Formula	Space group	Theory	Average electron effective mass [m_e]
Hf₃PtS₇Te	#160	MS-PBEl	0.55